First-principles data

Task: estimate the r2SCAN+rVV10 result for ZrTiSi [Fmmm] (partner: Zn(0001)).
Answer: work of adhesion to Zn(0001) (r2SCAN+rVV10) 3.23 J m-2 and r2SCAN+rVV10 wetting ratio with Zn(0001) 2.72

Q: What does r2SCAN+rVV10 give for ZrTa3Re4 [Im-3m] (partner: Zn(0001))?
A: The work of adhesion to Zn(0001) (r2SCAN+rVV10) is 3.68 J m-2 and the r2SCAN+rVV10 wetting ratio with Zn(0001) is 3.09.

Q: What does r2SCAN+rVV10 give for Zr2AlB2 [P-6m2] (partner: Zn(0001))?
A: The work of adhesion to Zn(0001) (r2SCAN+rVV10) is 3.38 J m-2.

Q: What does r2SCAN+rVV10 give for Zr6Re6AlSi5 [P-62c]?
A: The work of adhesion to Zn(0001) (r2SCAN+rVV10) is 3.60 J m-2 and the r2SCAN+rVV10 wetting ratio with Zn(0001) is 3.03.

Q: What does r2SCAN+rVV10 give for WC-type NbN [P-6m2] (partner: Zn(0001))?
A: The work of adhesion to Zn(0001) (r2SCAN+rVV10) is 2.48 J m-2 and the r2SCAN+rVV10 wetting ratio with Zn(0001) is 2.08.

Q: What does r2SCAN+rVV10 give for Ga8As7N [F-43m]?
A: The work of adhesion to Zn(0001) (r2SCAN+rVV10) is 1.01 J m-2.

Q: What does r2SCAN+rVV10 give for ZrW2AlC2 [P6_3/mmc] (partner: Zn(0001), face: (0 0 1))?
A: The work of adhesion to Zn(0001) (r2SCAN+rVV10) is 3.36 J m-2 and the r2SCAN+rVV10 wetting ratio with Zn(0001) is 2.82.

Task: estimate the r2SCAN+rVV10 result for ZrNb2AlC2 [P6_3/mmc] (partner: Zn(0001)).
Answer: work of adhesion to Zn(0001) (r2SCAN+rVV10) 3.74 J m-2